TlFeO3 (space group R3c) | r2SCAN+U | shear modulus: 68 GPa | Young's modulus: 179 GPa
Sr2BiFeO6 (space group C2/m) | r2SCAN+U | shear modulus: 59 GPa | Young's modulus: 155 GPa
Ni3Cr4NbO12 (space group P1) | r2SCAN+U | shear modulus: 97 GPa | Young's modulus: 251 GPa
HfWO4 (space group P-421m) | DFT (r2SCAN) | shear modulus: 116 GPa | Young's modulus: 302 GPa